Simulation summary

compound, space group, method, result, expt.
Zr3RhN, "Cmcm, orthorhombic", DFT (r2SCAN), real part of the dielectric constant at a wavelength of 633 nm -2.8; absorptive part ε_2 of the complex permittivity for 633 nm light 19, -
CsRb2Te2, "Cmcm, orthorhombic", r2SCAN+rVV10, 5p orbital population per Te atom (occupied states) 5.0; centre of gravity of the occupied Te 5p states with respect to the Fermi energy -2.18 eV, -
Ba2In2O5, Pmm2, DFT (r2SCAN), elastic modulus c44 42.8 GPa; elastic modulus c55 53.2 GPa; elastic modulus c66 59.1 GPa, -
YAgIn5, P4/mmm, DFT (r2SCAN), mean atoms-in-molecules (AIM) charge on Y 1.49 e; mean atoms-in-molecules (AIM) charge on Ag -0.52 e; mean atoms-in-molecules (AIM) charge on In -0.19 e, -
Ba3BiO, "Pm-3m, cubic", r2SCAN+rVV10, N(E_F) 0.53 per eV per atom, -
ordered RaTe0.5S0.5, "R-3m, rhombohedral", r2SCAN+rVV10 shifted to the HSE06 gap, long-wavelength limit of the optical refractive index n_∞ 2.21; optical dielectric constant 4.89; refractive index at 589 nm 2.36; Δn (long-wavelength limit) 0.015; birefringence at a wavelength of 589 nm 0.010; Abbe number 9.2, -
Co7Ge, Pmm2, DFT (r2SCAN), total magnetic moment per atom 1.50 Bohr magnetons per atom, -
TlTiWO5F, "Ima2, orthorhombic", DFT (r2SCAN), d_NN(W–O) 1.79 Å; d_NN(Ti–O) 1.80 Å; d_NN(Ti–F) 1.99 Å; d_NN(Tl–O) 2.71 Å, -
Tm2ZnS4, Pnma, DFT (r2SCAN), modulus of elasticity in shear 33.2 GPa; Young's modulus of elasticity 86.8 GPa; transverse contraction ratio 0.31; mass density 5.47 g/cm^3; modulus of hydrostatic compression 74.6 GPa; universal elastic anisotropy (A_U) 0.03, density = 5.43 g/cm³ (olivine type)
ScRuPdZn, Pmmm, DFT (r2SCAN), formation energy -0.60 eV/atom, -
RaPbSe2, Pmm2, r2SCAN+rVV10, atomic volume 35.2 Å3/atom, -
C15H8ClN2O3Re, "C2/m, monoclinic", r2SCAN+rVV10, E_above_hull 207 meV per atom; cohesive energy of the solid 5.64 eV/atom; mass density 2.39 g/cm^3; ΔE_f with SOC -0.246 eV/atom, -
CaPt2InGe, "P4/nmm, tetragonal", DFT (r2SCAN), DOS at E_F with SOC 0.50 per eV per atom, -
W3CrP8, "Cm, monoclinic", DFT (r2SCAN), 5d orbital population per W atom (occupied states) 5.2; centre of gravity of the occupied W 5d states with respect to the Fermi energy -3.88 eV; 3d orbital population per Cr atom (occupied states) 5.3; centre of gravity of the occupied Cr 3d states with respect to the Fermi energy -2.61 eV; 3p orbital population per P atom (occupied states) 3.4; centre of gravity of the occupied P 3p states with respect to the Fermi energy -4.85 eV, -
RbCrGeS3, "P2_1/m, monoclinic", DFT (r2SCAN), E_above_hull 47 meV per atom; cohesive energy of the solid 3.79 eV/atom; mass density 3.55 g/cm^3, -
silver iron oxide (AgFeO2), "C2/c, monoclinic", r2SCAN+U, ratio of bulk to shear moduli (K/G) 3.35; longitudinal sound velocity 5.55 km s⁻¹; sound velocity v_T (shear mode) 2.57 km s⁻¹; average sound velocity 2.89 km s⁻¹; Debye temp. 373 K; theoretical minimum κ_L 1.1 W m-1 K-1, -
Sr2Pt3GaSi4, "P-4m2, tetragonal", DFT (r2SCAN), partial DOS of Sr 4d states at E_F per eV and Sr atom 0.33; partial DOS of Pt 5d states at E_F per eV and Pt atom 0.21; partial DOS of Ga 4s states at E_F per eV and Ga atom 0.070; partial DOS of Ga 4p states at E_F per eV and Ga atom 0.17; partial DOS of Si 3p states at E_F per eV and Si atom 0.35, -
V8Ru, "I4/mmm, tetragonal", DFT (r2SCAN), average atomic basin volume of vanadium from Bader analysis 12.4 Å3; average atomic basin volume of ruthenium from Bader analysis 19.1 Å3, -
FeRh2Ir, "I-4m2, tetragonal", DFT (r2SCAN), d_NN(Fe–Ir) 2.67 Å; d_NN(Fe–Rh) 2.67 Å; distance between nearest rhodium atoms 2.67 Å, -
KZn4As2P, "P4/mmm, tetragonal", DFT (r2SCAN), 4p orbital population per As atom (occupied states) 4.6; mean energy of the filled arsenic 4p states measured from the valence band edge -2.46 eV; 3p orbital population per P atom (occupied states) 4.8; mean energy of the filled phosphorus 3p states measured from the valence band edge -3.66 eV, -
Y3GeTe2, "P-3m1, trigonal", r2SCAN+rVV10, formation energy -1.49 eV/atom, -
C14H14O4, "P-1, triclinic", r2SCAN+rVV10, atomic volume 8.2 Å3/atom, -
Ba3Zn8Al3, "Immm, orthorhombic", DFT (r2SCAN), 5p orbital population per Ba atom (occupied states) 6.0; centre of gravity of the occupied Ba 5p states with respect to the Fermi energy -13.72 eV; 3d orbital population per Zn atom (occupied states) 10; centre of gravity of the occupied Zn 3d states with respect to the Fermi energy -7.47 eV; 3p orbital population per Al atom (occupied states) 3.1; centre of gravity of the occupied Al 3p states with respect to the Fermi energy -2.93 eV, -
WRh6Zn5, Cmmm, DFT (r2SCAN), real part of the dielectric constant at a wavelength of 633 nm 8.5; absorptive part ε_2 of the complex permittivity for 633 nm light 26, -